Calculated properties

When Co in an interstitial position in sapphire (Al₂O₃) (charge 0, spin 1/2, about C1 symmetry, nucleus: Al with 5 O at 1.81 to 2.22 Å and 1 Co at 2.07 Å, 2.07 Å from the atom with the most spin) is calculated with r2SCAN on HSE06 geometries (remark: this charge is never the stable one), the aluminum-27 nuclear quadrupole coupling eQV_zz/h is -18.6 MHz and the net unpaired spin inside the atomic Voronoi polyhedron is -0.082 electrons. When Ta on Al's site in wurtzite AlN in P63mc (charge -1, spin 3/2, about Cs symmetry, nucleus: Al with 4 N at 1.85 to 1.91 Å, 3.34 Å from the atom with the most spin) is calculated with DFT-HSE06 (remark: sensitive to the k-mesh), the aluminum-27 nuclear quadrupole coupling eQV_zz/h is -3.86 MHz, the nuclear quadrupole coupling asymmetry η is 0.79, the net unpaired spin inside the atomic Voronoi polyhedron is 0.018 electrons, the site-projected net spin of s character (PAW sphere) is 0.004 electrons, the p contribution to the site's PAW-sphere spin magnetisation is 0.005 electrons and the Nd↑ − Nd↓ in the atom's PAW sphere is 0.002 electrons.